Simulation summary

compound	case	functional	remark	C_Q(⁷¹Ga) [MHz]
InGaZnO4 in a low-density amorphous state at 5.24 g/cm³	Ga atom (bonded to 5 O; 3.30 Å from the defect) at interstitial H (charge -1; as H on metal; nearest metals Ga at 1.6 Å, Zn at 1.8 Å, Ga at 3.0 Å, Zn at 3.2 Å and Ga at 3.3 Å)	HSE06 on r²SCAN geometries	such values missed their lab check; a learned potential made the glass; usually not the lowest form at this charge	13.4